HSE predicts that Na2In2AsP (space group P-1) has an average distance d_avg from As to the 7 nearest atoms of 2.926 Å.